Simulation summary

Task: estimate the r²SCAN+rVV10 on r²SCAN geometries result for interstitial Mg in Si-rich a-SiN:H (13 at.% H) (0 charge state, average over supercells) (remark: not checked against measurements; the glass is a bond-switching model; a lower path may be missing).
Answer: barrier to diffuse 10 Å from its lowest-energy site 2.90 eV

Q: What does HSE06 on r²SCAN geometries give for an O atom (bonded to 3 In and 1 Zn; 3.16 Å from the defect) at an O vacancy holding one H (charge -1; as H on metal; the missing O was bonded to 4 Zn; nearest metals Zn at 1.5 Å, Zn at 1.7 Å, In at 2.1 Å, Zn at 2.7 Å and Zn at 3.3 Å) in non-crystalline In–Ga–Zn oxide with [In]:[Ga]:[Zn] = 1:1:4 (remark: such values missed their lab check; a learned potential made the glass; it may ionize in a larger cell; metals trap two of the electrons, and in HSE06 such forms are almost never as stable as charge +1)?
A: The oxygen-17 quadrupolar coupling C_Q is 2.62 MHz.

Q: What does PBEsol on r²SCAN geometries give for one impact of a neutral 25 eV H atom on Si(100)-2×1 fully covered by Cl-Si-Si-Cl dimers (incident along the normal, on a line that passes 1.91 Å from Si 1.2 Å below the top and 0.14 Å from Si 2.5 Å below the top, slab at 0 K, at the moment of the greatest force on the projectile) (remark: not checked against measurements; the pseudopotentials make the closest collision's repulsion too low; one trajectory, not a mean)?
A: The potential energy referenced to the undisturbed surface and a distant projectile is 22.91 eV.

Q: What does r²SCAN+rVV10//rev-vdW-DF2 give for the reaction CH3C(C)CH2* → CH3C(C)CH* + H* on Ni(111) (remark: not checked against measurements)?
A: The reaction energy with each species adsorbed separately is 0.01 eV.

Q: What does B2GP-PLYP-D3(BJ)//ωB97X-D3(BJ) give for the gas-phase ion-pair formation e⁻ + (SiMe2OMe)2O → (CH3)2SiOSi(CH3)2OCH3⁺ (rearranged) + OCH3⁻ + e⁻ (parent molecule: 1,3-dimethoxytetramethyldisiloxane) (remark: not checked against measurements)?
A: The reaction threshold energy from thermochemistry at 0 K is 8.47 eV.

Task: estimate the ωB97M-V/SMD//B3LYP-D4 result for Si–O bond rupture in the SiF3-OSi(NH2)3 cluster model of silicon oxynitride on reaction with H2O in aqueous medium (associative reaction in pure water with 3 more waters included explicitly) (remark: this method missed its lab check).
Answer: ΔG(separated reactants → reactant complex) at 25 °C 20.8 kJ/mol, G_rel of the 1st TS (forming Si–O bond, 25 °C, zero at separated reactants) 21.6 kJ/mol, relative Gibbs energy of intermediate 1 (adduct, 25 °C, separated reactants = 0) 9.1 kJ/mol, Gibbs free energy change from the isolated reactants to the second transition state (involving 2 H transfers) at 25 °C 15.4 kJ/mol, Gibbs free energy change from the separated reactants to the second intermediate, an adduct, at 25 °C -29.7 kJ/mol and TS3 free energy referenced to the free reactants (H transfer, 25 °C) 26.9 kJ/mol

Q: What does hybrid DFT (HSE06) give for the (Va_{O}–C_{O}) defect complex in α-Al2O3 (charge -1, spin 1/2, about C1 symmetry, nucleus: O with 4 Al at 1.88 to 1.99 Å, 1.95 Å from the atom with the most spin)?
A: The atomic p spin population ρp (PAW sphere) is 0.016 electrons.

Task: estimate the PBE0-D3(BJ)//ωB97X-D3(BJ) result for the gas-phase DEA reaction e⁻ + InO → In + O⁻ (remark: not checked against measurements).
Answer: reaction threshold energy from thermochemistry at 0 K 1.93 eV